DFT results

crystal	space group	system	method	remark	result
CuFeTa4	P4/mcc, No. 124	point defect Al_Fe, 1 in 4	r2SCAN	-	lattice constant a 6.235 Å; lattice constant c 4.917 Å; mean distance from the doped site to its 10 nearest neighbours 2.622 Å; change in volume per atom 0.719 %
TaHf4Se10	P-3m1, No. 164	point defect Bi_Hf (site 1 of 2), 25% Bi	r2SCAN+D3(BJ)	-	lattice constant a 3.732 Å; lattice constant c 31.37 Å; mean distance from the doped site to its 6 nearest neighbours 2.823 Å; change in volume per atom 2.750 %
Au2La3As4(110)	C2/m, No. 12	7.9 Å film	HSE06	-	density of states within about 0.2 eV of the Fermi level 0.293 states/eV per atom
NaCl-type gallium(II) telluride	-	point defect Fe_Ga, 1 in 27	PBEsol	doubtful	density of states within about 0.4 eV of the Fermi level 0.388 states/eV per atom
AlAgYCa	F-43m, No. 216	-	HSE06	doubtful: it includes the strain energy of another functional's geometry	formation energy -0.32 eV per atom
Ni2Co2Ru3(010)	Cm, No. 8	5.1 Å film	HISS	doubtful: the run may have ended in a false, metastable or unconverged electronic or spin state	work function 4.12 eV
Pt2TaSSe5	Cm, No. 8	-	r2SCAN+D3(BJ)	-	formation energy -0.54 eV per atom
Pd7SiAl8	Fd-3m, No. 227	far pair	r2SCAN+SOC	doubtful: it includes the strain energy of another functional's geometry	interaction energy of the pair (negative for attraction) 0.504 eV
AlPd4Sc5(101)	P4/mmm, No. 123	9.7 Å film	r2SCAN	-	surface energy 1.68 J/m²
TiZrMg2	P4mm, No. 99	-	r2SCAN+D3(BJ)	-	volume 20.8 Å³ per atom
GaZr2Y	Cmcm, No. 63	-	PET-OMAD-S (machine-learned potential)	-	bulk modulus 69 GPa
MoZr5	P-1, No. 2	-	PBEsol	-	calculated band gap 0.00 eV
GaAu2Zr	Fm-3m, No. 225	point defect Cu_Au, 1 in 16	TM	doubtful: it includes the strain energy of another functional's geometry	substitution energy 0.43 eV
AuNbZr2(110)	P4/mmm, No. 123	9.7 Å film	SCAN+rVV10	-	density of states within about 0.2 eV of the Fermi level 1.133 states/eV per atom
Pb2SrC3O9	C2, No. 5	-	r2SCAN	-	volume 14.3 Å³ per atom
Al2Sc	Cmmm, No. 65	-	HSE12s	-	density of states within about 0.4 eV of the Fermi level 0.324 states/eV per atom